Simulation summary

## 3C-SiC, substitutional gallium impurity at the carbon site, N_defect = 1e20 cm^-3, charge state -1, free-carrier scattering omitted
PBEsol (partly with r²SCAN force constants) + T-matrix and Boltzmann transport results
remark: the same calculation in r2SCAN missed its lab check on dopants that give free carriers; the defect's scattering is probably a little low; may not be converged in the phonon mesh
κph at T = 200 K: 268 W/mK
κph at T = 400 K: 148 W/mK
κph at T = 600 K: 106 W/mK

## B1 N1 [#216], substitutional magnesium impurity at the boron site, charge state +1, 2 unpaired electrons, free-carrier scattering neglected, defect concentration 1 × 10²⁰ cm⁻³
HSE06 (partly with r²SCAN force constants) + T-matrix and Boltzmann transport results
remark: the same calculation in r2SCAN missed its lab check on dopants that give free carriers; the defect's scattering is probably a little low; leaves out scattering by the defect's spin or reorientation; rough, as its spin state depends on the k-points
κph at T = 200 K: 646 W/mK
κph at T = 400 K: 316 W/mK
κph at T = 600 K: 264 W/mK

## zinc-blende GaAs [F-43m], Ru on Ga's site, charge +1, no free-carrier scattering, 1e20 defects/cm³
HSE06 (partly with r²SCAN force constants) + T-matrix and Boltzmann transport results
remark: the same calculation in r2SCAN missed its lab check on dopants that give free carriers; the defect's scattering is probably a little low; from a small supercell, whose images affect the defect strongly
κph at T = 200 K: 57.6 W/mK
κph at T = 400 K: 28.5 W/mK
κph at T = 600 K: 18.7 W/mK

## cubic BAs [F-43m], P on B's site, charge +1, 1 unpaired electron, no free-carrier scattering, 1e20 defects/cm³
PBEsol (partly with r²SCAN force constants) + T-matrix and Boltzmann transport results
remark: the same calculation in r2SCAN missed its lab check on dopants that give free carriers; leaves out scattering by the defect's spin or reorientation; rough, as its electronic state depends on the k-points
κph at T = 200 K: 171 W/mK
κph at T = 400 K: 118 W/mK
κph at T = 600 K: 94.9 W/mK

## Al1 Sb1, substitutional arsenic impurity at the aluminum site, 1 × 10²⁰ neutral defects per cubic centimeter
HSE06 (partly with r²SCAN force constants) + T-matrix and Boltzmann transport results
remark: the same calculation in r2SCAN missed its lab check; from a small supercell, whose images affect the defect strongly
κph at T = 200 K: 25.9 W/mK
κph at T = 400 K: 16.9 W/mK
κph at T = 600 K: 12.6 W/mK

## In1 P1, substitutional gadolinium impurity at the indium site, 1 × 10²⁰ neutral defects per cubic centimeter
HSE06 (partly with r²SCAN force constants) + T-matrix and Boltzmann transport results
remark: the same calculation in r2SCAN missed its lab check
κph at T = 200 K: 37.4 W/mK
κph at T = 400 K: 20.9 W/mK
κph at T = 600 K: 14.4 W/mK

## sapphire (Al2O3), substitutional carbon impurity at the oxygen site, q = -2, defect density 1×10²⁰ cm⁻³, without phonon-carrier scattering, orientational average
PBEsol (partly with r²SCAN force constants) + T-matrix and Boltzmann transport results
remark: the same calculation in r2SCAN missed its lab check on dopants that give free carriers; the defect's scattering is probably a little low; the change in the bonds probably reaches beyond the atoms calculated
κph at T = 200 K: 55.8 W/mK
κph at T = 400 K: 22.6 W/mK
κph at T = 600 K: 14.8 W/mK

## Ga1 In1 O4 Zn1 [#160], substitutional yttrium impurity at the indium site, 1 × 10²⁰ neutral defects per cm³, ordered configuration, averaged over crystal directions
r²SCAN + T-matrix and Boltzmann transport results
remark: this method missed its lab check; the real, disordered material conducts heat much less well
κph at T = 200 K: 41.9 W/mK
κph at T = 400 K: 16.9 W/mK
κph at T = 600 K: 10.7 W/mK

## Ge, substitutional sulfur dopant, 1 × 10²⁰ neutral defects per cubic centimeter
HSE06 (partly with r²SCAN force constants) + T-matrix and Boltzmann transport results
remark: the same calculation in r2SCAN missed its lab check; rough, as its electronic state depends on the k-points; the force constants are rough
κph at T = 200 K: 46.0 W/mK
κph at T = 400 K: 27.8 W/mK
κph at T = 600 K: 20.2 W/mK

## zinc blende AlP [#216], silicon at an interstitial site, N_defect = 1e20 cm^-3, charge state +2, free-carrier scattering omitted
r²SCAN + T-matrix and Boltzmann transport results
remark: this method missed its lab check on dopants that give free carriers; the defect's scattering is probably a little low; rough, as an atom is too loosely held to be harmonic
κph at T = 200 K: 49.8 W/mK
κph at T = 400 K: 32.4 W/mK
κph at T = 600 K: 24.3 W/mK

## Ga1 P1, substitutional silicon impurity at the gallium site, N_defect = 1e20 cm^-3, charge state +1, free-carrier scattering omitted
r²SCAN + T-matrix and Boltzmann transport results
remark: this method missed its lab check on dopants that give free carriers; the defect's scattering is probably a little low
κph at T = 200 K: 107 W/mK
κph at T = 400 K: 54.5 W/mK
κph at T = 600 K: 35.5 W/mK

## monoclinic HfO2 [#14], substitutional molybdenum impurity at the hafnium site, q = +2, defect density 1×10²⁰ cm⁻³, without phonon-carrier scattering, orientational average
PBEsol (partly with r²SCAN force constants) + T-matrix and Boltzmann transport results
remark: the same calculation in r2SCAN missed its lab check on dopants that give free carriers; the defect's scattering is probably a little low; the host's anharmonic force constants fit less well than usual
κph at T = 200 K: 18.3 W/mK
κph at T = 400 K: 8.81 W/mK
κph at T = 600 K: 6.01 W/mK

## alpha-Ga2O3, substitutional iron impurity at the gallium site, neutral charge state, spin moment 5 μB, defect density 1×10²⁰ cm⁻³, orientationally averaged
PBEsol (partly with r²SCAN force constants) + T-matrix and Boltzmann transport results
remark: the same calculation in r2SCAN missed its lab check; leaves out scattering by the defect's spin or reorientation
κph at T = 200 K: 26.1 W/mK
κph at T = 400 K: 10.8 W/mK
κph at T = 600 K: 7.03 W/mK

## Si, substitutional molybdenum dopant, defect conc. 1E20/cm³, zero charge, 2 unpaired e⁻
HSE06 (partly with r²SCAN force constants) + T-matrix and Boltzmann transport results
remark: the same calculation in r2SCAN missed its lab check; leaves out scattering by the defect's spin or reorientation; from a small supercell, whose images affect the defect strongly
κph at T = 200 K: 105 W/mK
κph at T = 400 K: 59.3 W/mK
κph at T = 600 K: 42.6 W/mK

## wurtzite ZnO [P63mc], Sb on Zn's site, charge +1, no free-carrier scattering, 1e20 defects/cm³, averaged over directions
r²SCAN + T-matrix and Boltzmann transport results
remark: this method missed its lab check on dopants that give free carriers; the defect's scattering is probably a little low
κph at T = 200 K: 29.0 W/mK
κph at T = 400 K: 17.8 W/mK
κph at T = 600 K: 12.5 W/mK

## zinc-blende BP [F-43m], interstitial Li, charge +1, no free-carrier scattering, 1e20 defects/cm³
r²SCAN + T-matrix and Boltzmann transport results
remark: this method missed its lab check on dopants that give free carriers
κph at T = 200 K: 658 W/mK
κph at T = 400 K: 259 W/mK
κph at T = 600 K: 165 W/mK